Computed values

HSE06 on r²SCAN+rVV10 geometries predicts that layered hexagonal (held flat) Al0.83Sc0.17N with O on 6.25% of anion sites and compensating vacancies on 2.08% of cation sites (fully relaxed Al39Sc8N45O3 supercell, one special quasi-random structure) (remark: not checked against measurements) has a valence-band maximum relative to that of the wurtzite phase, aligned at the anions of 0.96 eV and a ΔEc relative to wurtzite (anion-aligned) of -0.21 eV.
r²SCAN+rVV10 gives wurtzite GaN with Fe on 8.33% of the cation sites (stress-free, one quasi-random Ga44Fe4N48 cell) (remark: not checked against measurements) a c-axis longitudinal speed of sound under open-circuit conditions of 8.07 km/s.